Computed values

| formula | symmetry | method | result |
|---|---|---|---|
| Zr3P | Pnma, No. 62 | r2SCAN meta-GGA | reflectance (450 nm) 51 %; reflectance (550 nm) 54 %; reflectance (633 nm) 55 %; reflectance (650 nm) 55 % |
| ordered TiNiRhGa0.5Al0.5 | P-4m2, No. 115 | r2SCAN meta-GGA | electrons per atom (filled shells, Ga 4s) 1.2; band centre from the Fermi level (filled shells, Ga 4s) -7.69 eV; electrons per atom (filled shells, Ga 4p) 2.6; band centre from the Fermi level (filled shells, Ga 4p) -3.78 eV; electrons per atom (filled shells, Al 3p) 2.5; band centre from the Fermi level (filled shells, Al 3p) -3.75 eV |
| Ba2GeSbAs | P21/m, No. 11 | r²SCAN+rVV10 | bulk over shear modulus 3.51; longitudinal sound speed 2.68 km/s; transverse sound speed 1.22 km/s; mean sound speed 1.37 km/s; Debye temperature 124 K; minimum lattice thermal conductivity 0.26 W/(m K) |
| C36H16N4O2 | P-1, No. 2 | r²SCAN+rVV10 shifted to the HSE06 gap | refractive index at 589 nm (at 42° from c) 0.05; refractive index at 589 nm (at 41° from a) 1.55; refractive index at 589 nm (at 26° from b) 2.47 |